First-principles data

Task: estimate the DFT-PBEsol result for monoclinic CuAgGe2N2O2 (#6).
Answer: V/N 14 A^3/atom

Task: estimate the DFT-PBEsol result for orthorhombic Zr2CoIr3In2 (#21) (+3% (010) biaxial strain).
Answer: V/N 17 A^3/atom

Q: What does DFT-PBEsol give for hexagonal RuCuAl2 (#186)?
A: The V/N is 14 A^3/atom.

Task: estimate the HISS result for rhombohedral CuNiSi4 (#166).
Answer: V/N 14 A^3/atom

Q: What does DFT (LDA) give for trigonal GaGeO3 (#162)?
A: The V/N is 12 A^3/atom.

Q: What does DFT-PBEsol give for W3VSi2C6 (P3m1) (at 5 GPa)?
A: The V/N is 11 A^3/atom.

Task: estimate the r²SCAN+SOC result for SrZrAu2Zn2 (P-3m1).
Answer: V/N 21 A^3/atom

Q: What does HISS give for orthorhombic NbCoMo4 (#35) (+1.6% (001) biaxial strain)?
A: The V/N is 15 A^3/atom.

Task: estimate the DFT (r2SCAN) result for orthorhombic Zn2PN3 (#36) (+2% axial strain in the [100] direction).
Answer: V/N 11 A^3/atom

Task: estimate the DFT (LDA) result for monoclinic ordered In0.5Ga0.5BiS (#8).
Answer: V/N 27 A^3/atom

Task: estimate the hybrid DFT (HSE06) result for monoclinic Mg3GeC2N6 (#12).
Answer: V/N 12 A^3/atom

Q: What does PET-OMAD-S (machine-learned potential) give for GaSc2Au (Fm-3m)?
A: The V/N is 19 A^3/atom.